Within r²SCAN, the (10-10) surface of Ga3O3N (R-3m) is found to have a surface energy of 1.56 J/m2.
Within r²SCAN, PdNdKO3 (C2/m, #12) is found to have a lattice thermal conductivity in its best direction at 300 K by the Boltzmann equation in r2SCAN of 5.75 W/(m K).
Within G₀W₀@r²SCAN, Laves phase Cu3Mg2Si is found to have a lifetime of electrons at 2 eV by G0W0 of 14.8 fs, an inelastic mean free path of electrons at 2 eV by G0W0 of 9.4 nm, an inelastic mean free path of electrons at 5 eV by G0W0 of 2.4 nm, a lifetime of holes at 2 eV by G0W0 of 12.8 fs and an inelastic mean free path of holes at 2 eV by G0W0 of 5.11 nm.
Within r²SCAN, Hf2MgN3 (Immm, #71) is found to have a density of 10.44 g/cm³, an energy above competing phases of 18 meV/atom, a cohesive energy of 6.56 eV/atom and a states at Fermi level of 0.18 per eV per atom.
Ti3Si2 (P4/mbm) was studied in r²SCAN, where its width of the hyperbolic range of photon energy equals 0.00 eV, its chroma C* equals 3, its lightness L* equals 75, its redness a* equals 3, its yellowness b* equals 1 and its least plasma energy over polarisations equals 2.94 eV.
Within r²SCAN, Nb2SrKO6F (Ima2, #46) is found to have a shear modulus of 53 GPa and a Young's modulus of 137 GPa.
Hf3Zn3C (Fd-3m) was studied in r²SCAN, where its density equals 11.33 g/cm³, its energy above competing phases equals -21 meV/atom, its cohesive energy equals 4.99 eV/atom and its states at Fermi level equals 0.58 per eV per atom.
Ag2TiO3 (C2/c) was studied in TASK, where its theoretical excess of the least direct gap over the band gap in TASK equals 0.05 eV.
yttrium heptatantalate (YTa7O19) (P-6c2, #188) was studied in r²SCAN, where its free path beyond which half of the heat is carried at 300 K by the Boltzmann equation in r2SCAN equals 14.0 nm, its mean lattice thermal conductivity with one isotope of each element at 300 K by the Boltzmann equation in r2SCAN equals 2.32 W/(m K) and its share of the heat-carrying phonons' scattering that is by four-phonon collisions at 300 K by the Boltzmann equation in r2SCAN equals 15.1 %.
TlKBr4 (Pnna, #52) was studied in phonons at Γ and the response to a field (r²SCAN+rVV10), where its static permittivity, as AMSET was given it equals 7.0 and its polar phonon's effective energy equals 12 meV.
Within AMSET without the carriers' screening of phonons (r²SCAN's bands fitted to HSE06's, with spin-orbit coupling), chalcopyrite zinc silicon arsenide is found to have a ratio of the best axis's peak power factor with electrons at 600 K by AMSET to the worst axis's at that doping of 1.2, a peak power factor with electrons at 600 K by AMSET along the best axis of 85.1 μW/(cm K²), a conductivity with 10¹⁹ electrons per cm³ at 600 K by AMSET of 190 S/cm and a mobility with 10¹⁹ electrons per cm³ at 600 K by AMSET of 119 cm²/(V s).
Within r²SCAN, the (10-17) surface of LiErS2 (R-3m) is found to have a surface energy of 0.53 J/m2.
CrW3B4 (Amm2, #38) was studied in r²SCAN, where its magnetic moment equals 0.23 μB/atom.
Within r²SCAN, zirconia (ZrO2) (P21/m, #11) is found to have a magnetic moment of 0.00 μB/atom.
Cd2ZnS3 (Cmc21) was studied in r²SCAN+rVV10, where its magnetic moment equals 0.00 μB/atom.
Within r²SCAN, Zn2Ge2SbAs3 (C2, #5) is found to have a lattice thermal conductivity along a at 300 K by the Boltzmann equation in r2SCAN of 15.30 W/(m K), a lattice thermal conductivity along b at 300 K by the Boltzmann equation in r2SCAN of 13.75 W/(m K), a lattice thermal conductivity along c at 300 K by the Boltzmann equation in r2SCAN of 15.91 W/(m K), a free path beyond which half of the heat is carried at 300 K by the Boltzmann equation in r2SCAN of 186.9 nm, a mean lattice thermal conductivity with one isotope of each element at 300 K by the Boltzmann equation in r2SCAN of 15.42 W/(m K) and a share of the heat-carrying phonons' scattering that is by four-phonon collisions at 300 K by the Boltzmann equation in r2SCAN of 8.8 %.